Simulation summary

## CaF6LiSc [P-6, #174]
DFT (r2SCAN) results
remark: doubtful
CBM effective mass: 4.60 m_e

## NiSiY2 [Amm2, #38]
DFT (PBEsol) results
remark: without LO-TO splitting
highest-frequency Γ mode without LO–TO splitting: 305 cm^-1

## AgF2Na [R-3m, #166]
r2SCAN+D4 results
remark: doubtful: it includes the strain energy of another functional's geometry
ΔH_f: -2.1 eV atom⁻¹

## AuCu3Li4 [P4/mmm, #123]
DFT (r2SCAN) results
D_calc: 6.545 g/cm^3
average nearest-neighbor distance: 2.608 Å
unit-cell edge length a: 3.688 Å
average of the 12 shortest interatomic distances from the Li site: 2.652 Å

## Gd2S3-type scandium(III) oxide
vdW-DF2 results
computed bandgap energy: 2.5 eV
measured: Sc2O3 (Ia-3): band gap 5.7 eV

## Al2Ga4N4PSb [Cm, #8], -1.5% biaxial strain in the (100) plane
DFT (r2SCAN) results
V/N: 14 Å3/atom

## FSSr [C2/m, #12]
DFT (PBEsol) results
bulk modulus B: 52 GPa

## PtSiTi [P63mc, #186]
DFT (r2SCAN) results
ΔH_f: -1.0 eV atom⁻¹